Calculated properties

Formula & Space group & Case & Method & Calculated E$_g$ (direct) [eV] \\
\hline
ZnSn$_2$O$_3$ & P2$_1$/m & 2D slab, thickness of 2 layers & PBE+D3 & 1.292 \\